First-principles data

Within r2SCAN+rVV10, H_i near the h-BN/1L-WSe₂ interface (3.3 Å into the h-BN from interface 2, bonded to 1 N at charge +1, bonded to 2 B at charge -1) (remark: one site in one model; includes a wider rearrangement of the stack; not converged with the cell's size; the same calculation in HSE06 missed its lab check) is found to have a Fermi level at the +1/-1 charge-state crossover, relative to the monolayer WSe₂ VBM of 1.18 eV.